DFT results

formula  space group  system  method  remark  result
PtPd2Al  Fmmm, orthorhombic  -  r2SCAN meta-GGA  -  near-Fermi-level density of states (DOS, window half-width ≈ 0.4 eV) 0.543 states/eV per atom
rock-salt YSb  Fm-3m, cubic  -  HSE06 hybrid DFT  -  near-Fermi-level density of states (DOS, window half-width ≈ 0.4 eV) 0.081 states/eV per atom
In2S  P-3m1, trigonal  -  r2SCAN meta-GGA  doubtful  near-Fermi-level density of states (DOS, window half-width ≈ 0.4 eV) 0.311 states/eV per atom
WAlSe2S2  Cmmm, orthorhombic  -  r2SCAN meta-GGA  -  near-Fermi-level density of states (DOS, window half-width ≈ 0.4 eV) 0.531 states/eV per atom; maximum zone-centre vibrational frequency of the computational cell 423.1 cm⁻¹
Y3Ru2Au  P4/mmm, tetragonal  -  r2SCAN meta-GGA  -  near-Fermi-level density of states (DOS, window half-width ≈ 0.4 eV) 0.467 states/eV per atom
La3YIn2Se3S3  Cm  -  DFT-LDA  -  near-Fermi-level density of states (DOS, window half-width ≈ 0.4 eV) 0.482 states/eV per atom
PdAl  R-3m, rhombohedral  -  LAK  -  near-Fermi-level density of states (DOS, window half-width ≈ 0.4 eV) 0.308 states/eV per atom
WMo2CoRu  Fmm2, orthorhombic  -  r2SCAN meta-GGA  -  near-Fermi-level density of states (DOS, window half-width ≈ 0.4 eV) 0.976 states/eV per atom; maximum zone-centre vibrational frequency of the computational cell 250.8 cm⁻¹
Sc2TiMgN  P4/mmm  -  r2SCAN meta-GGA  -  near-Fermi-level density of states (DOS, window half-width ≈ 0.4 eV) 0.676 states/eV per atom; maximum zone-centre vibrational frequency of the computational cell 500.6 cm⁻¹
Sn  Fm-3m, cubic  -  WC  doubtful  near-Fermi-level density of states (DOS, window half-width ≈ 0.4 eV) 0.464 states/eV per atom
Ba2Y2LiAg3  I4mm, tetragonal  -  HSE06 hybrid DFT  -  near-Fermi-level density of states (DOS, window half-width ≈ 0.4 eV) 0.741 states/eV per atom; arithmetic mean of the Voigt and Reuss shear moduli 15.29 GPa; VRH-averaged elastic modulus E 39.29 GPa; maximum zone-centre vibrational frequency of the computational cell 287.9 cm⁻¹; enthalpy of mixing ΔH_mix from the P4/mmm end members BaYAg2 and BaYLi2 -10.86 meV/atom; Hill-averaged Poisson ratio 0.285
Ta2PdSi2  Immm  -  BEEF-vdW  -  near-Fermi-level density of states (DOS, window half-width ≈ 0.4 eV) 0.326 states/eV per atom
Sr2Bi2S7  Imma, orthorhombic  -  DFT (PBEsol)  doubtful  near-Fermi-level density of states (DOS, window half-width ≈ 0.4 eV) 0.241 states/eV per atom
Ba2Ni  R-3m, rhombohedral  -  HISS  -  near-Fermi-level density of states (DOS, window half-width ≈ 0.4 eV) 0.541 states/eV per atom
CuPt-ordered GaSb0.5As0.5  R3m, rhombohedral  1 + 1 superlattice  AM05  -  near-Fermi-level density of states (DOS, window half-width ≈ 0.4 eV) 0.051 states/eV per atom
Ti2ZnSn  C2/m, monoclinic  -  DFT (PBEsol)  -  near-Fermi-level density of states (DOS, window half-width ≈ 0.4 eV) 0.798 states/eV per atom
PtTe5  P2/m  -  HISS  -  near-Fermi-level density of states (DOS, window half-width ≈ 0.4 eV) 0.130 states/eV per atom
BaRu2P2  Fmmm, orthorhombic  -  HSE12+SOC  -  near-Fermi-level density of states (DOS, window half-width ≈ 0.4 eV) 0.213 states/eV per atom
Ba2WAlO6  Fm-3m  -  DFT (PBEsol)  -  near-Fermi-level density of states (DOS, window half-width ≈ 0.4 eV) 0.437 states/eV per atom
WC  P21/m, monoclinic  -  LDA (VWN)  -  near-Fermi-level density of states (DOS, window half-width ≈ 0.4 eV) 0.415 states/eV per atom
ordered Zr0.5Ti2.5Te2  Cmmm, orthorhombic  -  r2SCAN+D3(BJ)  -  near-Fermi-level density of states (DOS, window half-width ≈ 0.4 eV) 0.686 states/eV per atom; maximum zone-centre vibrational frequency of the computational cell 283.5 cm⁻¹; enthalpy of mixing ΔH_mix from the I4/mmm end members Zr3Te2 and Ti3Te2 21.65 meV/atom
W2CuRuIr2Rh2  C222  -  OFR2  -  near-Fermi-level density of states (DOS, window half-width ≈ 0.4 eV) 0.650 states/eV per atom
MgZrRh  P4/nmm, tetragonal  -  HSE06 hybrid DFT  -  near-Fermi-level density of states (DOS, window half-width ≈ 0.4 eV) 0.439 states/eV per atom
Zr6InGa2N3  C2/m  -  DFT-LDA  -  near-Fermi-level density of states (DOS, window half-width ≈ 0.4 eV) 0.396 states/eV per atom
WV3S6Te2  P3m1, trigonal  -  HSE06 hybrid DFT  -  near-Fermi-level density of states (DOS, window half-width ≈ 0.4 eV) 0.088 states/eV per atom; spin polarization near the Fermi level 44.55 %; maximum local spin moment 1.177 Bohr magnetons
Rh3Cu6InSn2  C2/m, monoclinic  -  optPBE-vdW  -  near-Fermi-level density of states (DOS, window half-width ≈ 0.4 eV) 0.406 states/eV per atom; enthalpy of mixing ΔH_mix from the P4/mmm end members RhCu2In and RhCu2Sn -6.233 meV/atom
ordered TaTe0.25Se1.75  P3m1, trigonal  -  r2SCAN+D3(BJ)  -  near-Fermi-level density of states (DOS, window half-width ≈ 0.4 eV) 0.486 states/eV per atom; maximum zone-centre vibrational frequency of the computational cell 262.1 cm⁻¹
Ti2Nb2Ru  R-3m, rhombohedral  -  r2SCAN meta-GGA  -  near-Fermi-level density of states (DOS, window half-width ≈ 0.4 eV) 1.027 states/eV per atom; maximum zone-centre vibrational frequency of the computational cell 272.7 cm⁻¹
In3N2P  P3m1, trigonal  +3% uniaxial strain along [11-20]  mBEEF  -  near-Fermi-level density of states (DOS, window half-width ≈ 0.4 eV) 0.061 states/eV per atom
TaNb5S6  P-31m, trigonal  +3% biaxial strain in the (0001) plane  TM  -  near-Fermi-level density of states (DOS, window half-width ≈ 0.4 eV) 0.626 states/eV per atom; average in-plane stress (tensile positive) 8.217 GPa
CVMo  P2/m, monoclinic  -  vdW-DF-cx  -  near-Fermi-level density of states (DOS, window half-width ≈ 0.4 eV) 0.513 states/eV per atom; enthalpy of mixing ΔH_mix from the P-3m1 end members CV2 and CMo2 -28.12 meV/atom
Rh2IrCu3  Amm2, orthorhombic  -  DFT (PBEsol)  -  near-Fermi-level density of states (DOS, window half-width ≈ 0.4 eV) 1.109 states/eV per atom; maximum zone-centre vibrational frequency of the computational cell 261.5 cm⁻¹